- Sc-Zn-Al compound Sc2ZnAl3 [R-3m, no. 166], Nb at the Sc position (Nb_Sc), 1 out of 8: PET-MAD-S 1.6 (machine-learned potential) substitution energy 0.74 eV
- Ca2HfO4 [Pbam], Zr substituting for Hf, 1 in 4: hybrid DFT (HSE06) (remark: doubtful: it includes the strain energy of another functional's geometry) substitution energy 0.15 eV
- fluorite-type CoSi2, Sn at the Co position (Sn_Co), 1 out of 8: DFT (r2SCAN) substitution energy 4.14 eV
- pyrite-type PdN2 [Pa-3], Lu substituting for Pd, 1 in 8: SG4 (remark: doubtful) substitution energy -2.95 eV
- Ti-Ga-Sn compound Ti5Ga2Sn [Fmmm, no. 69], In at the Sn position (In_Sn), 1 out of 4: hybrid DFT (HSE06) substitution energy 0.89 eV
- niobium ruthenium boride Nb2Ru6B [Fm-3m, no. 225], Ti at the Nb position (Ti_Nb), 1 out of 8: hybrid DFT (HSE06) substitution energy -0.03 eV
- calcium vanadium antimonide CaV3Sb4 [Fmmm, no. 69], Ge at the Sb position (Ge_Sb) (6-fold site), 1 out of 16: optPBE-vdW (remark: doubtful: it includes the strain energy of another functional's geometry) substitution energy -0.59 eV
- lithium strontium iridium oxide LiSr3IrO6 [R-3c, no. 167], Fe at the Ir position (Fe_Ir), 1 out of 4: DFT (PBEsol) substitution energy -1.40 eV
- InSb2O4Br [P4/mmm], I substituting for Br, 1 in 4: DFT (PBEsol) substitution energy 0.57 eV
- FeAs4 [C2/m], C substituting for As (next to 3 As and 1 Fe), 1 in 24: SevenNet-l3i5 (machine-learned potential) substitution energy 2.79 eV
- CdInAsS [R3m, no. 160], Cu at the Cd position (Cu_Cd), 1 out of 7: r²SCAN+rVV10 substitution energy 1.51 eV
- Nb2Pt3S8Se2 [P-3m1, no. 164], Bi at the Se position (Bi_Se), 1 out of 6: r²SCAN+D3(BJ) substitution energy 0.85 eV